Computed values

According to r²SCAN, chromium monoboride (space group Cmcm) (sheared by +1.5% between the [001] and [010] axes) has a near-Fermi-level density of states (DOS, window half-width ≈ 0.2 eV) of 0.604 states/eV per atom, a Fermi-surface average of vF of 3.608 10⁵ m/s, an energy relative to the unstrained structure of 1.396 meV per atom and a tangential stress of 3.620 GPa.